Crystal  Case  Method  Remark  C 1s BE (vs. E_vac of the adsorbate-free surface, one-point calibration to experiment) [eV]
dried a-SiO2 slab with a free OH coverage of 1.4 nm⁻² and strained Si exposed at the surface  C atom (bonded to 3 H and N; one of 2 alike) of intact adsorbed HNMe2, coverage 0.69 per nm²  PBEsol ΔSCF on r2SCAN+rVV10 geometries  its lab check passed, but had no case like this; one small patch, and a learned potential made the glass; the surface is metastable, as it has a lower form  292.47